First-principles data

| Crystal | Symmetry | Case | Functional | Remark | Result | observed |
|---|---|---|---|---|---|---|
| Ca2SnO4 | Pbam | Mg substituting for Ca, 1 in 8 | hybrid DFT (HSE06) | - | calculated largest energy gap near the Fermi level 4.474 eV; calculated highest occupied to lowest unoccupied eigenvalue gap 4.474 eV | undoped Ca2SnO4 (Pbam): band gap 5.05 eV |
| Ag3 Mg3 Pd2 | P-62m | - | DFT (PBEsol) | - | atomic volume 16.8 Å³/atom | - |
| Pt1 Rh2 | Pnma | - | DFT (PBEsol) | - | atomic volume 14.0 Å³/atom | - |
| Au3 In4 Sb2 | Immm | - | optB88-vdW | doubtful | density of states within about 0.2 eV of the Fermi energy 0.298 states/eV per atom | - |